amorphous SiO2 (densified), reaction Si-O + HF → Si-F + H-O of one molecule with one Si-O bond, attack at the Si of one SiO4 unit, 1.64 Å bond picked for low final-state energy, leaving O shared by 2 Si with a bridging angle of 123° by r2SCAN on r2SCAN+rVV10 geometries (remark: barely checked against measurements; the glass is a bond-switching model; probably about 0.2 eV too low, to judge by coupled cluster on molecules; a higher saddle may lie on the way) → ΔE‡ (relative to the separated gas molecule and glass) 0.70 eV, ΔE‡ relative to the molecule's lowest minimum beside the bond 0.50 eV
amorphous-phase InGaZnO4, Ga atom (neighbours O at 1.81, 1.83, 1.84 and 1.89 Å; nearest metal Zn at 3.09 Å; 2.44 Å from the defect) at interstitial H (charge +1; as a hydroxyl; nearest metals Zn at 2.2 Å, Ga at 2.4 Å, In at 2.7 Å, Ga at 2.8 Å and In at 2.9 Å) by HSE06 ΔSCF on r2SCAN geometries (remark: not checked against measurements; a learned potential made the glass; without the cell's charged background, about 0.2 eV higher per unit of positive charge) → Ga 2p core-level shift (CLS) from the mean Ga binding energy in the pristine film 0.24 eV